Computed values

Compound & System & Functional & Remark & Effective IR-active phonon frequency [cm-1] \\
\hline
tetragonal (P42/nmc) HfO$_2$ co-doped with 6.25 at.% La and 6.25 at.% V (cation basis) & stress-free, one quasi-random Hf28La2V2O64 cell & r2SCAN+rVV10 & the tetragonal cell is distorted, and is tetragonal only on average; the cell is held, and may deform if free & 219 \\